Calculated properties

r2SCAN and r2SCAN+rVV10 predicts that Ba3OSe2 (C2/c) has a highest polar longitudinal optical phonon frequency of 422 cm⁻¹. r²SCAN gives YBi3V4O16 (C222, #21) a highest polar longitudinal optical phonon frequency of 938 cm⁻¹. r²SCAN predicts that Ge2SiO6 (C2/c, #15) has a highest polar longitudinal optical phonon frequency of 1094 cm⁻¹. r2SCAN and HSE06 predicts that EuMgH4 (Cmc21) has a highest polar longitudinal optical phonon frequency of 1436 cm⁻¹. r2SCAN and r2SCAN+rVV10 predicts that Sr2MgAsP (Cmc2_1, #36) has a highest polar longitudinal optical phonon frequency of 358 cm⁻¹. r²SCAN gives BaAl4As2O12 (I4/m, #87) a highest polar longitudinal optical phonon frequency of 869 cm⁻¹. r2SCAN+U and HSE06 gives Rb2FeF5 (Pnma) a highest polar longitudinal optical phonon frequency of 568 cm⁻¹. r2SCAN and r2SCAN+rVV10 predicts that BaCu2SiSe3S (P1) has a highest polar longitudinal optical phonon frequency of 518 cm⁻¹. r²SCAN predicts that KYP4O12 (P2_1, #4) has a highest polar longitudinal optical phonon frequency of 1337 cm⁻¹. r²SCAN predicts that AgCu2PS4 (Pmn2_1, #31) has a highest polar longitudinal optical phonon frequency of 514 cm⁻¹. r²SCAN gives Li2TeO4 (P4_122, #91) a highest polar longitudinal optical phonon frequency of 820 cm⁻¹. r²SCAN gives La2YInO6 (P21/c) a highest polar longitudinal optical phonon frequency of 611 cm⁻¹. r²SCAN gives PtScTaO6 (P4_2nm, #102) a highest polar longitudinal optical phonon frequency of 815 cm⁻¹. r2SCAN+U and HSE06 predicts that Ni4TiGeO8 (F-43m, #216) has a highest polar longitudinal optical phonon frequency of 784 cm⁻¹. r2SCAN+U and HSE06 predicts that MnIn(BO3)2 (P-1, #2) has a highest polar longitudinal optical phonon frequency of 1419 cm⁻¹. r²SCAN gives Ag2ZrTeO6 (R-3, #148) a highest polar longitudinal optical phonon frequency of 773 cm⁻¹. r²SCAN predicts that Y2GeO5 (Pnma, #62) has a highest polar longitudinal optical phonon frequency of 839 cm⁻¹. r2SCAN and r2SCAN+rVV10 gives Cs4PbCl6 (R-3c) a highest polar longitudinal optical phonon frequency of 187 cm⁻¹. r²SCAN predicts that Sr3Al3Ge2SbO14 (P321, #150) has a highest polar longitudinal optical phonon frequency of 886 cm⁻¹. r2SCAN and HSE06 gives Sr10MgRu4O20 (I4/m, #87) a highest polar longitudinal optical phonon frequency of 770 cm⁻¹. r2SCAN and r2SCAN+rVV10 gives Ba2AlGeP (P21/m) a highest polar longitudinal optical phonon frequency of 463 cm⁻¹. r2SCAN and r2SCAN+rVV10 predicts that Ba2CaTe3 (P-3m1) has a highest polar longitudinal optical phonon frequency of 200 cm⁻¹. r²SCAN gives SrBiCuS3 (Cmcm) a highest polar longitudinal optical phonon frequency of 278 cm⁻¹. r2SCAN+U+rVV10 and HSE06 gives CoO2 (C2/m, #12) a highest polar longitudinal optical phonon frequency of 736 cm⁻¹. r2SCAN and r2SCAN+rVV10 predicts that Ba4SbAsO (I4mm, #107) has a highest polar longitudinal optical phonon frequency of 288 cm⁻¹. r2SCAN and r2SCAN+rVV10 gives ZrS2 (R-3m, #166) a highest polar longitudinal optical phonon frequency of 349 cm⁻¹. r2SCAN and HSE06 predicts that CuZrTiO5 (P212121) has a highest polar longitudinal optical phonon frequency of 830 cm⁻¹. r²SCAN gives SrMgSn(PO4)2 (P-1, #2) a highest polar longitudinal optical phonon frequency of 1176 cm⁻¹. r²SCAN predicts that melilite-type Ca2ZnSi2O7 has a highest polar longitudinal optical phonon frequency of 1091 cm⁻¹. r2SCAN and r2SCAN+rVV10 gives MgGaAlTe4 (I-4) a highest polar longitudinal optical phonon frequency of 332 cm⁻¹. r2SCAN and r2SCAN+rVV10 gives Cs3Bi (Fm-3m, #225) a highest polar longitudinal optical phonon frequency of 74 cm⁻¹. r²SCAN predicts that CaTi2O2(PO4)2 (Fdd2) has a highest polar longitudinal optical phonon frequency of 1143 cm⁻¹.